Ni atom dissolved interstitially in amorphous SrTiO<sub>3</sub>, Fermi level at mid-gap by HSE06 on r2SCAN geometries (remark: not checked against measurements; a learned potential made the glass) -> most stable charge state 2 e
carborundum in F-43m, cubic, Ge_Si substitutional defect at a 90° Shockley partial with Si core, Burgers vector 1/6⟨112⟩, line along ⟨110⟩, glide plane (111), core structure: glide set, with the double-period reconstruction, one defect per 12.3 Å of line by HSE06 on r2SCAN geometries (remark: not checked against measurements) -> most stable charge state (at the core, Fermi level at mid-gap) 0.00 e, most stable charge state (in the bulk, Fermi level at mid-gap) 0.00 e